Calculations on Cu2GaInSe4 (I-4, #82) with HSEsol yield an energy of formation of -0.6 eV per atom.
With r2SCAN+U, we obtain for 4H-BaMn2O6Sr an energy of formation of -2.5 eV per atom.
With HSE06, we obtain for KLiSe (P4/nmm) an energy of formation of -1.3 eV per atom.
With PBE, we obtain for Rb3Mn2Cl7 (I4/mmm) an energy of formation of -1.6 eV per atom.
With r2SCAN, we obtain for AuF5Li2 (P-1, #2) an energy of formation of -2.2 eV per atom.
Calculations on As4Co3Li5 (P-42m, #111) with r2SCAN yield an energy of formation of -0.5 eV per atom.
Calculations on HgZr3 (Pm-3n, #223) with PBE yield an energy of formation of -0.2 eV per atom.
Calculations on Mg2AsN3 (Cc) with r2SCAN yield an energy of formation of -0.6 eV per atom.
With PBE, we obtain for KBiHf2O6 (Pmc21) an energy of formation of -2.6 eV per atom.
With r2SCAN, we obtain for CsF6KPb2 (I-42m, #121) an energy of formation of -2.7 eV per atom.
Calculations on (C4H8O2)(Br2)2 (P-1) with r2SCAN+D4 yield an energy of formation of -0.2 eV per atom.
With r2SCAN, we obtain for FeY (I4_1/amd, #141) an energy of formation of 0.1 eV per atom.
With PBEsol, we obtain for CoNi3Sb4Y4 (P-43m, #215) an energy of formation of -0.9 eV per atom.
Calculations on AuI4K2 (P4/mmm, #123) with r2SCAN+rVV10 yield an energy of formation of -1.0 eV per atom.
With PBE+D3, we obtain for Ca2Na (R-3m, #166) an energy of formation of 0.0 eV per atom.
Calculations on AgAlO2 (I-42d) with PBE yield an energy of formation of -1.9 eV per atom.
Calculations on Ag2As3Ca3Li (Amm2, #38) with PBE yield an energy of formation of -0.9 eV per atom.
With PBE, we obtain for Ho5Tl3 (P6_3/mcm, #193) an energy of formation of -0.3 eV per atom.
With r2SCAN+U, we obtain for CaV2Cl6 (P-31m) an energy of formation of -2.0 eV per atom.
With HSEsol, we obtain for LaSe2Tl (Amm2, #38) an energy of formation of -1.5 eV per atom.
As measured, Cr2N (P-31m) has a formation enthalpy of -30.8 kcal/mol (298.15 K, combustion calorimetry). Calculations on β-Cr2N (P-31m) (no spin) with r2SCAN yield an energy of formation of -0.3 eV per atom.
With r2SCAN, we obtain for SrB2S4 (R-3) an energy of formation of -1.1 eV per atom.
Calculations on MoNaO6Si2 (P-1, #2) with HSE06 yield an energy of formation of -2.5 eV per atom.
Calculations on F9MnScZr (P3m1, #156) with PBEsol yield an energy of formation of -3.4 eV per atom.